Simulation summary

According to r2SCAN, the (001) surface of IrGa3 (P42/n) (remark: perhaps lowered by a distortion) has a surface energy of 1.1 J/m².
According to r2SCAN, the (001) surface plane of Hf₂Te (No. 12) has a surface energy of 0.6 J/m².
According to r2SCAN, the (101̄2) surface plane of LiY₃Zn₂ (No. 164) has a surface energy of 1.2 J/m².
At the r2SCAN+rVV10 level, the (101) surface plane of AsGa₃N₂₀O₅₆ (No. 82) (remark: may be polar) shows a surface energy of 0.3 J/m².
At the r2SCAN level, the (101̄) surface plane of B₄Co₃Mn (No. 6) (no spin) shows a surface energy of 3.3 J/m².
At the r2SCAN level, the (110) surface plane of CCo₃Nb₃ (No. 227) shows a surface energy of 2.6 J/m².
According to r2SCAN+rVV10, the (010) surface plane of Ge₃SbTe₅Tl (No. 8) (remark: perhaps lowered by a distortion) has a surface energy of 0.4 J/m².
According to r2SCAN, the (100) surface plane of Al₈AsIn₃Sb₁₂ (No. 1) has a surface energy of 0.5 J/m².